Calculated properties

Q: What does DFT (LDA) give for RuCoNiSi₆ [No. 156] (-0.75% biaxial strain parallel to (0001)) (remark: doubtful)?
A: The out-of-plane strain normal to (0001) is 0.701 %.

Task: estimate the DFT (r2SCAN) result for SnGe [No. 166] (+2% biaxial strain parallel to (0001)).
Answer: out-of-plane strain normal to (0001) -1.016 %

Q: What does r2SCAN+rVV10 give for hexagonal boron nitride (+0.5% biaxial strain parallel to (0001))?
A: The out-of-plane strain normal to (0001) is 0.097 %.

Q: What does DFT-PBEsol give for Cr₄AlSnC₂ [No. 187] (+1.2% biaxial strain parallel to (0001))?
A: The out-of-plane strain normal to (0001) is -0.842 %.

Task: estimate the DFT (LDA) result for Ga₂InAl₂N₅ [No. 160] (+1% biaxial strain parallel to (0001)).
Answer: out-of-plane strain normal to (0001) -0.343 %

Q: What does DFT-PBE give for Sr₂Hf₇O₁₆ [No. 148] (-2.25% biaxial strain parallel to (0001))?
A: The out-of-plane strain normal to (0001) is 1.756 %.

Task: estimate the DFT-PBEsol result for SrMn₂As₂ [No. 164] (+1% biaxial strain parallel to (0001)) (remark: not the ground state).
Answer: out-of-plane strain normal to (0001) -0.554 %

Task: estimate the PBE+D3(BJ) result for Sn₃S₅Se [No. 156] (-0.75% biaxial strain parallel to (0001)).
Answer: out-of-plane strain normal to (0001) 0.688 %

Q: What does DFT-PBE give for CsBa2AsBr2 [P-6m2] (-0.75% biaxial strain in the (0001) plane)?
A: The out-of-plane strain normal to (0001) is 0.393 %.

Q: What does DFT-PBE give for ZnCdSe₂ [No. 156] (+1.2% biaxial strain parallel to (0001))?
A: The out-of-plane strain normal to (0001) is -0.808 %.

Task: estimate the DFT-PBEsol result for MnFe₂Ni₉ [No. 164] (+0.75% biaxial strain parallel to (0001)).
Answer: out-of-plane strain normal to (0001) -0.419 %

Q: What does DFT-PBE give for WZ gallium arsenide (+2.4% biaxial strain parallel to (0001))?
A: The out-of-plane strain normal to (0001) is -0.701 %.